First-principles data

Crystal	Symmetry	System	Theory	avg. 1NN radial relaxation around the defect (+ outward, − inward) [Å]	Greatest distance moved by any host atom [Å]
Pd5PtSi3	Amm2, orthorhombic	neutral Pd_Si center (next to 8 Pd and 1 Pt), 36-atom host supercell	r²SCAN	0.146	0.269
ordered W0.75Mo0.25S1.25Se0.75	P3m1, trigonal	neutral V_S center (site 3 of 5), 36-atom host supercell	PBE+D3(BJ)	0.001	0.082
ordered NbWS2.5Se1.5	P3m1, trigonal	neutral Nb_W center (next to 3 S and 3 Se), 48-atom host supercell	PBE+D3(BJ)	0.028	0.040
ordered CoGe0.25Si0.75	R3, rhombohedral	neutral Ge_Co center (next to 6 Co, 1 Ge and 6 Si), 32-atom host supercell	GGA-PBEsol	0.053	0.219
wurtzite CdS	P63mc, hexagonal	neutral V_Cd center, 36-atom host supercell	GGA-PBE	-0.025	0.073
ordered W0.25Mo0.75S2	Pmm2, orthorhombic	neutral V_Mo center (site 2 of 3), 24-atom host supercell	PBE+D3(BJ)	-0.017	0.028
CdCu3O4	P3m1	neutral Cu vacancy (site 3 of 3), 32-atom cell	GGA-PBE	0.230	0.289
AlBNP	P-6m2, hexagonal	neutral V_B center, +1.5% biaxial strain in the (0001) plane of the ordered structure, 48-atom supercell	PBE+D3(BJ)	-0.080	0.115